Simulation summary

The reaction C5H7N2* + H2 → IMe + H* at a full inhibitor layer of 1,3-dimethylimidazol-2-ylidene (bound by IMe → C5H7N2* + ½ H2; 3.4 per nm²) on bare W(110) slab (1.48 nm² supercell, gas pressure 10 Pa) was studied in transition-state theory on rev-vdW-DF2//r2SCAN+rVV10 (remark: r2SCAN+rVV10 missed its lab check on layers' densities and losses), where its activation energy from the local Arrhenius slope for gaseous product desorption at 250 °C equals 1.66 eV and its 250 °C desorption rate constant of the gaseous product, as log10(k/s⁻¹) equals 2.9.